Ti-alloyed polar Pca2₁ Hf0.5Zr0.5O2 with Ti on 25% of cation sites, zero external stress, one Hf12Zr12Ti8O64 SQS supercell, one domain, index 1 for the long axis and 3 for the polar axis, pointing along P relative to fluorite; r2SCAN+rVV10; clamped-ion piezoelectric coefficient e33: 0.68 C m⁻²; internal-strain term of e33: -3.33 C m⁻²; C33 at fixed internal atomic coordinates: 446 GPa
a-In2O3, In atom (bonded to 5 O at 2.08 to 2.22 Å), defect-free quenched configuration #1; r2SCAN (remark: such values missed their lab check, which had only other elements; a learned potential made the glass); indium-115 quadrupolar coupling C_Q: 241 MHz; ηQ: 0.44
pristine rhodium (111) substrate, Si atom (in C4H13NSi2; bonded to N and C, and to 3 Rh of the surface) of reacted SiMe3(NHSiMe3) (split into C4H13NSi2 (on Rh) and 2 × CH3 (on Rh)), adsorbed at an areal density of 1.01/nm²; RPBE ΔSCF on r2SCAN+rVV10 geometries (remark: not checked against measurements; other products may be lower); core-level Si 2p3/2 binding-energy shift (relative to Si bonded to N and 3 C in gaseous SiMe3(NHSiMe3), after adding the adsorbate-free surface's work function): -0.79 eV
amorphous InGaZnO_x (In/Ga/Zn molar ratio 5/1/3), O atom (bonded to 1 In, 1 Ga and 1 Zn; 3.44 Å from the defect) at interstitial H (charge -1; as H on metal; nearest metals Zn at 1.7 Å, Zn at 1.8 Å, Zn at 1.9 Å, In at 3.3 Å and In at 3.3 Å); HSE06 on r2SCAN geometries (remark: such values missed their lab check; a learned potential made the glass; usually not the lowest form at this charge); C_Q (e²qQ/h) of ¹⁷O: 4.96 MHz